crystal & system & functional & remark & defect charge stable across the Si bandgap [e] \\
\hline
Si dangling bond (backed by three O) with P in place of the Si near the interface of SiO2 on Si(110) & distance from interface 2 into the amorphous SiO$_{2}$: 4.3 Å & HISS & one site in one model; shallow levels aren't counted & 0.00 \\